crystal & space group & case & theory & remark & result \\
\hline
amorphous mixed oxide of indium, gallium and zinc in the atomic proportions 1:3:6 & - & In atom (bonded to 4 O; 3.65 Å from the defect) at an O vacancy with one H 4.0 Å away (charge -1; as H on metal; the missing O was bonded to 2 Ga and 2 Zn; the metals nearest to the vacant site are Ga at 1.3 Å, Zn at 1.8 Å, Zn at 2.0 Å, Zn at 3.1 Å and Ga at 3.6 Å) & HSE06 on r²SCAN geometries & such values missed their lab check, which had only other elements; a learned potential made the glass; metals trap two of the electrons, and in HSE06 such forms are almost never as stable as charge +1; includes a lasting rearrangement of the glass & quadrupole coupling C_Q of ¹¹⁵In -242 MHz \\
amorphous indium gallium oxide with an atomic In:Ga ratio of 1:2 & - & Ga atom (bonded to 5 O at 1.89 to 2.10 Å), defect-free, melt-quenched sample 8 & HSE06 on r²SCAN geometries & such values missed their lab check; a learned potential made the glass & quadrupole coupling C_Q of ⁷¹Ga 22.4 MHz \\
bare Cu2O(111) slab & - & recoil ejection of O from the surface, PKA: O with 3 O–Cu bonds to the surface, depth from topmost atom: 0.01 Å, E_PKA = 7.197 eV, direction: outward normal, cell: 1.24 nm², temperature: 0 K, one trajectory & r²SCAN molecular dynamics & - & force pulling the O back (at 5.94 fs) 4.19 eV/Å; force pulling the O back (at 12.99 fs) 4.97 eV/Å; force pulling the O back (at 23.17 fs) 1.53 eV/Å; force pulling the O back (at 34.65 fs) 0.94 eV/Å; force pulling the O back (at 51.74 fs) 0.51 eV/Å; force pulling the O back (at 72.74 fs) 0.16 eV/Å \\
Al3Ir & P6_3/mmc, hexagonal & free-standing (0001) slab, 0.39 nm thick,, 3-atomic-layer slab, Al-terminated on both sides, unrelaxed spacing of 1.32 Å to the subsurface Al/Ir layer, T = 300 K, transport along [1-100] & PBEsol on rescaled r²SCAN geometries & not checked against measurements; very sensitive to the Fermi level; run without spin, though it may be magnetic & ballistic conductance per width (Fermi level shifted by -0.2 eV) 2.31 G₀/nm; ballistic conductance per width (Fermi level shifted by -0.1 eV) 2.37 G₀/nm; ballistic conductance per width (Fermi level shifted by +0.1 eV) 5.57 G₀/nm; ballistic conductance per width (Fermi level shifted by +0.2 eV) 4.64 G₀/nm \\